formula	symmetry	case	method	result
Ni2CoB	Cmcm, orthorhombic	-	HSE06	magnetic moment 0.66 μB/atom
CoRhRu	P3m1, trigonal	Zn dopant on a Rh site, on 1 of 9 sublattice sites	PBEsol	lattice constant a 2.622 Å; lattice constant c 6.324 Å; mean distance from the doped site to its 12 nearest neighbours 2.643 Å; change in volume per atom -0.076 %
CrMo2HfN4	Pm, monoclinic	-	PBEsol+DMFT	largest lasting moment of a d shell in the paramagnet 2.486 μB; largest instantaneous moment of a d shell 2.817 μB
ordered Cs0.875Na0.125Te	Cm, monoclinic	-	SG4	electron effective mass 0.76 m_e